First-principles data

W6PtAl [P-4m2, No. 115] by DFT (PBE) → average DOS within approximately ±0.4 eV of the Fermi level 0.649 states/eV per atom